First-principles data

Calculations on KAgTa2O6 in P4/mmm (1 + 1 superlattice) with DFT (PBEsol) yield a conduction-band effective mass of 0.39 m₀.

With r2SCAN meta-GGA, we obtain for MgCdSi2As2P2 in P-4 (superlattice period 2 + 2) a conduction-band effective mass of 0.47 m₀.

With rev-vdW-DF2, we obtain for SnGeSeS in Pm (superlattice period 4 + 4) (remark: doubtful) a conduction-band effective mass of 0.25 m₀.

Calculations on ZrSnS4 in P3m1 with r2SCAN meta-GGA yield a conduction-band effective mass of 0.57 m₀.

Calculations on GaSbSe3 in Cc with DFT (PBE) yield a conduction-band effective mass of 0.58 m₀.

With DFT (PBE), we obtain for AlGaN2 in Pmm2 (superlattice period 3 + 3) a conduction-band effective mass of 0.23 m₀.

Calculations on rock-salt CsBr in Fm-3m with r2SCAN meta-GGA yield a conduction-band effective mass of 0.39 m₀.

With DFT (PBEsol), we obtain for Hf2GeSiO8 in I-4 a conduction-band effective mass of 1.24 m₀.

With DFT (PBEsol), we obtain for LaLu2AlO6 in R3 a conduction-band effective mass of 0.49 m₀.

Calculations on cubic LaAlO3 in Pm-3m with DFT (PBEsol) yield a conduction-band effective mass of 0.52 m₀.

Calculations on OsAsP in P2/m (1 + 1 superlattice) with r2SCAN meta-GGA yield a conduction-band effective mass of 0.75 m₀.

With DFT (PBEsol), we obtain for Pb3CdSe2S2 in R3m (superlattice period 2 + 2) a conduction-band effective mass of 0.14 m₀.

With DFT-LDA, we obtain for matlockite-type BaFI in P4/nmm a conduction-band effective mass of 0.47 m₀.

With rev-vdW-DF2, we obtain for SbAsS2I2 in Pmc21 (superlattice period 2 + 2) a conduction-band effective mass of 0.29 m₀.

Calculations on Sn4TeSeS6 in C2 (superlattice period 2 + 2) with DFT-LDA yield a conduction-band effective mass of 0.32 m₀.

With mBJ, we obtain for Al2Ga2P3As in Pm (superlattice period 2 + 2) a conduction-band effective mass of 0.37 m₀.